hexagonal GaN (10$\bar{1}$0) deposited on La$_2$O$_2$Se (01$\bar{1}$1)
functional: r2SCAN+rVV10
work of separation: 1.04 J/m²
shortest distance across: 1.86 Å
interface dipole: 0.62 eV

ZnO (11$\bar{2}$0)/K$_3$P (10$\bar{1}$0) junction
functional: r2SCAN+rVV10 with HSE06 band edges
valence offset (film less substrate): -2.35 eV
conduction offset (film less substrate): -0.70 eV

TiSe$_2$ (0001) deposited on In$_6$WO$_{12}$ (0001)
functional: r2SCAN+rVV10
shortest distance across: 3.01 Å
interface dipole: -0.42 eV

WNi$_4$/ZnS (110) Schottky contact
functional: r2SCAN
interface energy: 1.40 J/m²

Ca$_3$AsN (100) deposited on MgGeP$_2$ (110)
functional: r2SCAN+rVV10
work of separation: 1.47 J/m²
shortest distance across: 1.85 Å
interface dipole: -2.86 eV

Nb3Ge on ZnS(110)
functional: r2SCAN with HSE06 band edges
remark: this method failed its lab check
electron barrier: 1.41 eV
hole barrier: 1.95 eV

GaP (110) deposited on LaGaO$_3$ (001)
functional: r2SCAN+rVV10
work of separation: 1.47 J/m²
shortest distance across: 1.97 Å
interface dipole: 1.60 eV

Ga$_{0.75}$In$_{0.25}$P/ZnTe$_{0.1875}$Se$_{0.8125}$ interface, pseudomorphic on Ge(110)
functional: HSE06 + spin-orbit coupling
hole barrier from the first layer into the second: 0.132 eV
calculated first layer's gap: 1.904 eV
calculated second layer's gap: 2.020 eV

SiO$_2$ (001) (I$\bar{4}$2d) (distorted by relaxation) deposited on bcc W (100)
functional: r2SCAN+rVV10
remark: carriers leaked into the film; this method missed its lab check
static permittivity of the film along the normal: 4.12

1L-WSe$_2$ on a Rh (100) electrode
functional: r2SCAN+rVV10
unrelaxed work of separation: 1.320 J/m²
spacing: 2.353 Å
work function of the contact: 5.197 eV
change of vacuum level on adding the sheet: -0.802 eV

Rh/GaP (001) Schottky contact
functional: r2SCAN with HSE06 band edges
remark: this method failed a lab check: a barrier's change between two contacts on one III–V crystal; this method failed a lab check: a barrier's change between two nitrides or other such compounds on Si or Ge
electron barrier: 1.32 eV
hole barrier: 0.91 eV

GaN–a-Ti$_{0.6}$La$_{0.4}$O$_{1.1}$N$_{0.47}$ interface
functional: r2SCAN
remark: a learned potential made the glass
insulator density: 4.858 g/cm³
insulator's optical permittivity: 5.337

In$_{0.25}$Ga$_{0.75}$N/GaN(0001) heterostructure with an interfacial N atom replaced by O, incorporated dose: 2.85x10^14 at/cm2
functional: HSE06
energy relative to the main interface site (in place of N, in the interior of GaN): 0.47 eV
energy relative to the main interface site (in place of N, in the first atomic layer of In0.25Ga0.75N): 0.00 eV
energy relative to the main interface site (in place of N, in the interior of In0.25Ga0.75N): -0.03 eV

Y in place of Co at the interface of CoSi2(001) on Si(001), with half a plane of Co, 1.69×10¹⁴ per cm²
functional: HSE06
remark: another sort of site lies lower; a lone dopant may differ; an idealized interface; the same calculation in r2SCAN failed its lab check
shift of the electron barrier (doped less clean): -0.64 eV

P21/c MoO2(10-1) on Pnma PtSi(011)
functional: r2SCAN+rVV10
work of separation: 1.60 J/m²
shortest distance across: 1.65 Å
contact potential: -0.21 eV

Sr (111) on top of VB (111) (CrB structure)
functional: r2SCAN+rVV10
work of separation: 2.12 J/m²
work of adhesion (at most twice the metal's surface energy): 0.86 J/m²
contact angle: 0 degrees
spacing: 2.30 Å